Computed values

[BEEF-vdW] Sr2Pd6BSi (C2/m), neutral Sr vacancy, 30-atom cell, from the pure elements (remark: doubtful: it includes the strain energy of another functional's geometry): formation energy E_f = 3.05 eV
[BLYP] tetragonal NbCrN (P4/nmm), neutral boron interstitial, 24-atom supercell, referenced to the pure elements (remark: doubtful: it includes the strain energy of another functional's geometry): formation energy E_f = 2.28 eV
[TM] rhombohedral In4Ga3As6Sb (R3m), neutral antimony on the indium site (site 4 of 4), 42-atom supercell, referenced to the pure elements (remark: doubtful: it includes the strain energy of another functional's geometry): formation energy E_f = 1.79 eV
[PET-MAD-S 1.6 (machine-learned potential)] rhombohedral La8Ir3PdAu4 (R-3m), neutral missing iridium atom, 32-atom supercell, referenced to the pure elements: formation energy E_f = 1.48 eV
[r²SCAN+rVV10] rhombohedral PdNi3Se6 (R3), neutral missing selenium atom (site 2 of 2), 30-atom supercell, referenced to the pure elements (remark: doubtful: it includes the strain energy of another functional's geometry): formation energy E_f = 1.45 eV
[DFT (LDA)] tetragonal Mg2SiTe4 (I-42m), neutral missing magnesium atom, 56-atom supercell, referenced to the pure elements (remark: doubtful: it includes the strain energy of another functional's geometry): formation energy E_f = 3.64 eV
[DFT-PBEsol] monoclinic SrAlVO5 (C2/c), neutral missing oxygen atom (3-fold site), 32-atom supercell, referenced to the pure elements: formation energy E_f = 4.77 eV
[PET-OMat-S (machine-learned potential)] rhombohedral YScAsSe (R3m), neutral missing yttrium atom, 52-atom supercell, referenced to the pure elements: formation energy E_f = 2.49 eV
[r²SCAN+D3(BJ)] monoclinic ordered W0.6Mo0.4SSe (Cm), neutral missing sulfur atom (site 1 of 5), 30-atom supercell, referenced to the pure elements: formation energy E_f = 3.42 eV
[DFT-PBEsol] hexagonal LaTa6Sn6 (P6/mmm), neutral missing tin atom (site 1 of 3), 26-atom supercell, referenced to the pure elements: formation energy E_f = 4.14 eV
[DFT (LDA)] tetragonal AgCu2SbSe4 (I-42m), neutral silver on the selenium site, 32-atom supercell, referenced to the pure elements (remark: doubtful: it includes the strain energy of another functional's geometry): formation energy E_f = 1.23 eV
[DFT-r2SCAN] In3Ga5P6As2 (R3m), neutral In vacancy (site 1 of 3), 48-atom cell, from the pure elements: formation energy E_f = 3.91 eV
[rSCAN] NbPd12Sn3 (P4/mmm), neutral Pd vacancy (site 4 of 5), 32-atom cell, from the pure elements (remark: doubtful: it includes the strain energy of another functional's geometry): formation energy E_f = 1.86 eV
[r²SCAN-L] tetragonal SrCuGaSi2 (I-4m2), neutral missing gallium atom, 25-atom supercell, referenced to the pure elements (remark: doubtful: it includes the strain energy of another functional's geometry): formation energy E_f = 0.39 eV
[SevenNet-0 (machine-learned potential)] tetragonal magnesium indium selenide (MgIn2Se4) (P-42m), neutral missing magnesium atom, 28-atom supercell, referenced to the pure elements: formation energy E_f = 3.58 eV
[r²SCAN+D3(BJ)+SOC] tetragonal Sr2IrPt3Ga4 (P-4m2), neutral missing gallium atom (site 3 of 3), 30-atom supercell, referenced to the pure elements (remark: doubtful: it includes the strain energy of another functional's geometry): formation energy E_f = 2.66 eV
[PET-OMat-S (machine-learned potential)] orthorhombic Mg2RhIn3 (Pmma), neutral missing indium atom (8-fold site), 24-atom supercell, referenced to the pure elements: formation energy E_f = 1.40 eV
[PET-OMat-S (machine-learned potential)] Mg4Au3Cu (R-3m), neutral Mg-on-Cu antisite, 32-atom cell, from the pure elements: formation energy E_f = -0.04 eV
[DFT-r2SCAN] tetragonal ordered TiIrCoGa0.5Al0.5 (P-4m2), neutral aluminum on the gallium site, 32-atom supercell, referenced to the pure elements (remark: doubtful: it includes the strain energy of another functional's geometry): formation energy E_f = -0.74 eV
[r²SCAN+SOC] Ti3Rh4Au (R-3m), neutral Rh vacancy (14-fold site), 32-atom cell, from the pure elements (remark: doubtful: it includes the strain energy of another functional's geometry): formation energy E_f = 2.07 eV
[DFT-PBEsol] orthorhombic ordered Cd0.2Hg0.8S0.2Se0.8 (Imm2), neutral missing selenium atom (site 3 of 4), 30-atom supercell, referenced to the pure elements: formation energy E_f = 1.95 eV
[DFT-r2SCAN] Cd8STe7 (Amm2), neutral Te vacancy (site 1 of 4), 32-atom cell, from the pure elements: formation energy E_f = 2.67 eV
[WC] Na2LiRhH6 (Fm-3m), neutral Li vacancy, 40-atom cell, from the pure elements: formation energy E_f = 3.21 eV
[optPBE-vdW] Ba3ScNb2O9 (P-3m1), neutral O vacancy (next to 1 Nb and 1 Sc), 30-atom cell, from the pure elements (remark: doubtful: it includes the strain energy of another functional's geometry): formation energy E_f = 6.73 eV
[PET-OMat-S (machine-learned potential)] hexagonal HfPdSn (P6_3mc), neutral missing palladium atom, 36-atom supercell, referenced to the pure elements: formation energy E_f = 1.81 eV
[DFT-PBEsol] monoclinic ordered Pb3CdSe0.5Te3.5 (Pm), neutral cadmium on the lead site (site 6 of 6), 32-atom supercell, referenced to the pure elements: formation energy E_f = 0.24 eV
[SevenNet-0 (machine-learned potential)] cubic ordered In0.125Ga0.75Al0.125N (F-43m), neutral copper interstitial, 32-atom supercell, referenced to the pure elements: formation energy E_f = 3.93 eV
[r²SCAN+D3(BJ)] hexagonal ordered In0.5Ga0.5S (P6_3mc), neutral indium on the gallium site, 32-atom supercell, referenced to the pure elements: formation energy E_f = 0.06 eV
[DFT-PBEsol] cubic ordered CuI0.75Cl0.25 (P-43m), neutral missing copper atom, 32-atom supercell, referenced to the pure elements: formation energy E_f = -0.65 eV
[DFT (LDA)] Li2PbGeSe4 (I-42m), neutral Ge-on-Li antisite, 32-atom cell, from the pure elements (remark: doubtful: it includes the strain energy of another functional's geometry): formation energy E_f = 2.93 eV
[r²SCAN+rVV10] tetragonal Cs2TeCl4I2 (I4/mmm), neutral iodine on the tellurium site, 36-atom supercell, referenced to the pure elements (remark: doubtful: it includes the strain energy of another functional's geometry): formation energy E_f = 2.52 eV
[DFT-r2SCAN] monoclinic InGa3NAs3 (Pm), neutral missing indium atom, 32-atom supercell, referenced to the pure elements: formation energy E_f = 2.65 eV